1. N<sub>2</sub>O(ads) → NO(ads) + N(ads) on Mo(110) at an O precoverage of 10.7 nm⁻², lateral cell area: 1.12 nm²: harmonic transition-state theory on RPBE//rev-vdW-DF2 (remark: the layer has a lower arrangement that the search missed; the barrier may be far too high, as the path may not begin at the reactant's lowest pose; the layer rearranges into a higher form than its reference, and a lower one may exist; the barrier may be far too high, as the top wasn't joined to the reactant; no saddle, as the path falls straight to the products) decadic logarithm of the reactive sticking coefficient at 300 °C in the absence of blocking by the layer -3.4
2. CH<sub>3</sub>CH<sub>2</sub>I* → CH<sub>2</sub>CH<sub>2</sub>I* + H* on Ru(0001) precovered with 1.3 dmbd nm⁻², 1.59 nm² cell, dmbd: 2,3-dimethylbutadiene: harmonic transition-state theory on RPBE//rev-vdW-DF2 (remark: any barrier to entering the layer is left out; may be too fast, as any rise to the separated fragments isn't counted; a reactant or product has no intact minimum; further bonds break past the saddle) decadic logarithm of the reactive sticking coefficient at 300 °C in the absence of blocking by the layer -2.3